{"compound": "L12 Pd3Sn", "space_group": "Pm-3m", "system": "(3 1 1) slab, 7.2 Å film", "method": "DFT (PBEsol)", "surface energy per unit area [J/m^2]": 1.69}